compound; case; method; remark; number of mobile carriers per dopant in the bands of the host
2H-stacked WS₂ (P63/mmc) in which fluorine substitutes for 2.08% of the sulfur atoms (impurity density 7.7×10²⁰ cm⁻³); no SOC, bulk layered, periodic neutral dopants at the undoped r2SCAN+rVV10 lattice constants, m site; TASK on r2SCAN+rVV10 geometries; "not checked against measurements; another form is close in energy, and other methods may prefer it; one dopant per cell can't show mixed charge states"; 0.00